Calculated properties

* tungsten diarsenide (WAs<sub>2</sub>) [C2/m], (110) slab, thickness t = 9.3 Å: GGA-PBE electronic DOS in a window of about ±0.2 eV centered on the Fermi energy 0.561 states/eV per atom
* CrFeTe<sub>2</sub> [P-3m1], (10-10) slab, thickness t = 6.9 Å: GGA-PBEsol electronic DOS in a window of about ±0.2 eV centered on the Fermi energy 0.987 states/eV per atom, spin polarisation near the Fermi level -50.51 %, maximum local spin moment 2.962 Bohr magnetons
* CuZr<sub>2</sub> [I4/mmm], (110) slab, thickness t = 9.0 Å: GGA-PBEsol electronic DOS in a window of about ±0.2 eV centered on the Fermi energy 1.296 states/eV per atom
* BaAu<sub>2</sub> [P6/mmm], (11-20) slab, thickness t = 7.2 Å: r²SCAN (remark: doubtful) electronic DOS in a window of about ±0.2 eV centered on the Fermi energy 0.251 states/eV per atom
* HfTiS2Se2 [Pm], sheet, 1 layer: rev-vdW-DF2 (remark: doubtful) electronic DOS in a window of about ±0.2 eV centered on the Fermi energy 0.122 states/eV per atom
* 2H-niobium disulphide: DFT-LDA electronic DOS in a window of about ±0.2 eV centered on the Fermi energy 0.854 states/eV per atom
* WMo<sub>2</sub>, (001) film, approximately 13 Å thick, {110} in cubic notation, with cobalt replacing the outermost molybdenum: GGA-PBEsol electronic DOS in a window of about ±0.2 eV centered on the Fermi energy 1.196 states/eV per atom, spin polarisation near the Fermi level -38.89 %
* TiNbO<sub>4</sub> [I-4m2], (100) slab, thickness t = 7.8 Å: GGA-PBE electronic DOS in a window of about ±0.2 eV centered on the Fermi energy 0.174 states/eV per atom
* ScTaB<sub>2</sub> [Pmn2<sub>1</sub>], (100) slab, thickness t = 9.4 Å: revPBE electronic DOS in a window of about ±0.2 eV centered on the Fermi energy 0.536 states/eV per atom
* RuPb<sub>2</sub> [P4<sub>2</sub>/mnm], (100) slab, thickness t = 16.8 Å: GGA-PBEsol (remark: doubtful) electronic DOS in a window of about ±0.2 eV centered on the Fermi energy 0.427 states/eV per atom
* CuTiO2 [R-3m], (11-20) surface, 4.4 Å film: GGA-PBE electronic DOS in a window of about ±0.2 eV centered on the Fermi energy 0.331 states/eV per atom
* PtPdSi<sub>2</sub> [Pmc2<sub>1</sub>]: revPBE electronic DOS in a window of about ±0.2 eV centered on the Fermi energy 0.247 states/eV per atom
* vanadium diselenide (VSe<sub>2</sub>) [P-3m1]: PBE+D3(BJ) electronic DOS in a window of about ±0.2 eV centered on the Fermi energy 0.649 states/eV per atom, mean Fermi speed 3.304 10⁵ m/s, spin polarisation near the Fermi level -0.89 %, maximum local spin moment 0.475 Bohr magnetons
* PtCoO<sub>2</sub> [R-3m], (11-20) slab, thickness t = 7.0 Å: PBE+U electronic DOS in a window of about ±0.2 eV centered on the Fermi energy 0.284 states/eV per atom
* CoPd [P-3m1]: vdW-DF2 electronic DOS in a window of about ±0.2 eV centered on the Fermi energy 0.780 states/eV per atom, mean Fermi speed 3.976 10⁵ m/s, spin polarisation near the Fermi level -58.35 %, maximum local spin moment 1.764 Bohr magnetons [measured: CoPd (phase not stated): ordered moment 2 μB (for Co, neutron diffraction)]
* PdNi2 [P-3m1]: GGA-PBEsol electronic DOS in a window of about ±0.2 eV centered on the Fermi energy 1.659 states/eV per atom, mean Fermi speed 2.596 10⁵ m/s, spin polarisation near the Fermi level -77.39 %, maximum local spin moment 0.781 Bohr magnetons, Hill shear modulus 87.74 GPa, polycrystalline Young's modulus (Hill) 231.0 GPa
* PdMg<sub>3</sub> [Pm-3m]: DFT-LDA electronic DOS in a window of about ±0.2 eV centered on the Fermi energy 0.316 states/eV per atom
* ScCuSi [P-62m], (10-10) surface, 21.9 Å film: PW91 electronic DOS in a window of about ±0.2 eV centered on the Fermi energy 0.241 states/eV per atom
* NaTl-type LiCd: BLYP electronic DOS in a window of about ±0.2 eV centered on the Fermi energy 0.328 states/eV per atom, mean Fermi speed 10.27 10⁵ m/s
* TiReSi [P-62m], (10-10) surface, 19.7 Å film: GGA-PBE electronic DOS in a window of about ±0.2 eV centered on the Fermi energy 0.490 states/eV per atom
* Cr<sub>2</sub>VTe<sub>4</sub> [C2/m], (001) slab, thickness t = 6.1 Å: GGA-PBE electronic DOS in a window of about ±0.2 eV centered on the Fermi energy 0.893 states/eV per atom, spin polarisation near the Fermi level 46.26 %, maximum local spin moment 2.081 Bohr magnetons
* Au3In [Pmmn], (100) surface, 9.4 Å film: DFT-LDA electronic DOS in a window of about ±0.2 eV centered on the Fermi energy 0.371 states/eV per atom
* vanadium disulfide (VS<sub>2</sub>) [R-3m]: r²SCAN electronic DOS in a window of about ±0.2 eV centered on the Fermi energy 0.683 states/eV per atom, mean Fermi speed 3.327 10⁵ m/s
* TiRh [P-6m2], (11-20) slab, thickness t = 7.1 Å: WC electronic DOS in a window of about ±0.2 eV centered on the Fermi energy 1.502 states/eV per atom
* zinc(II) oxide (ZnO), (110) film, t ≈ 9 Å, outermost Zn atoms replaced with Ni: GGA-PBEsol electronic DOS in a window of about ±0.2 eV centered on the Fermi energy 0.315 states/eV per atom, spin polarisation near the Fermi level -85.43 %, maximum local spin moment 1.453 Bohr magnetons
* AlCu, (10-10) film, about 7 Å thick ({211} on the underlying cubic axes): r²SCAN electronic DOS in a window of about ±0.2 eV centered on the Fermi energy 0.259 states/eV per atom
* NiZnSn<sub>8</sub> [C222]: GGA-PBE electronic DOS in a window of about ±0.2 eV centered on the Fermi energy 0.499 states/eV per atom, Hill shear modulus 15.30 GPa, polycrystalline Young's modulus (Hill) 41.60 GPa
* TiCrP [P-62m], (10-10) slab, thickness t = 22.2 Å: GGA-PBE (remark: doubtful) electronic DOS in a window of about ±0.2 eV centered on the Fermi energy 0.669 states/eV per atom
* C54 TiSi2 [Fddd], (001) surface, 4.3 Å film: MS2 electronic DOS in a window of about ±0.2 eV centered on the Fermi energy 0.713 states/eV per atom
* AlNi, (110) film, t ≈ 10 Å, outermost Al atoms replaced with Ti: GGA-PBE electronic DOS in a window of about ±0.2 eV centered on the Fermi energy 0.610 states/eV per atom
* IrWO<sub>5</sub> [Amm2], (010) slab, thickness t = 3.9 Å: GGA-PBEsol electronic DOS in a window of about ±0.2 eV centered on the Fermi energy 0.256 states/eV per atom
* rocksalt aluminum arsenide, (001) slab, thickness t = 13.1 Å: GGA-PBEsol (remark: doubtful) electronic DOS in a window of about ±0.2 eV centered on the Fermi energy 0.400 states/eV per atom